Computed values

1. O3TiY in Cc: r2SCAN+U centroid of the Y-projected phonon DOS 193 cm-1, centroid of the Ti-projected phonon DOS 283 cm-1, centroid of the O-projected phonon DOS 419 cm-1
2. FeN2 in Pnnm: DFT-r2SCAN centroid of the Fe-projected phonon DOS 283 cm-1, centroid of the N-projected phonon DOS 611 cm-1
3. GdNiBi in F-43m: DFT-r2SCAN centroid of the Gd-projected phonon DOS 113 cm-1, centroid of the Ni-projected phonon DOS 142 cm-1, centroid of the Bi-projected phonon DOS 98 cm-1
4. Ag2F5 in P-1: DFT-r2SCAN centroid of the Ag-projected phonon DOS 170 cm-1, centroid of the F-projected phonon DOS 273 cm-1